First-principles data

an extra La atom in amorphous Ru37Ta37N26 (relaxed from the largest voids, mean over sites) was studied in PBEsol on r²SCAN geometries (remark: not checked against measurements; a learned potential made the glass), where its incorporation energy with respect to bulk La equals 0.08 eV. An O atom (bonded to 2 Ga and 1 Zn; 3.22 Å from the defect) at an O vacancy (charge 0; the missing O was bonded to 1 Ga and 2 Zn; nearest metals Zn at 1.3 Å, Ga at 1.6 Å, Zn at 2.2 Å, Zn at 3.4 Å and Ga at 3.4 Å) in amorphous Ga-Zn oxide (Ga:Zn = 1:2) was studied in r²SCAN (remark: not checked against measurements; a learned potential made the glass; with the core hole its sign may differ), where its initial-state chemical shift of the O 1s binding energy from its mean in the defect-free film equals -0.01 eV and its O 1s binding energy shift in the initial-state approximation, relative to the same atom without the defect equals -0.08 eV.